Simulation summary

Calculations on cleavage along a (001) plane doped with Ti at Mo sites in tetragonal molybdenum disilicide [I4/mmm, no. 139] (C11b structure, 2.44 Ti per nm² or 1 per 4 primitive cells of the plane, charge-neutral cell, cleaved between atomic planes 1.33 Å apart, Si-terminated on both sides) with r2SCAN meta-GGA (remark: not checked against measurements) yield a change in rigid work of separation per Ti atom relative to the pure crystal of -0.50 eV, an ideal cleavage strength (rigid separation) of 33.8 GPa and a change in peak cohesive stress (σ_max − σ_max,pure)/σ_max,pure of -4.4 %. Calculations on cleavage through a sheet of Ti on Rh sites in the (111) plane of Rh [Fm-3m] (4.0 Ti per nm² or 1 per 4 primitive cells of the plane, neutral cell, cut between atomic planes 2.19 Å apart) with PBEsol on rescaled r²SCAN geometries (remark: not checked against measurements; may be of another magnetic state) yield a change in rigid work of separation per Ti atom relative to the pure crystal of 0.34 eV, an ideal cleavage strength (rigid separation, estimated at the opening where the r2SCAN stress peaks) of 37.6 GPa and a relative shift of the maximum traction from the pure-crystal value, estimated at the opening of maximum traction in r2SCAN of -0.6 %.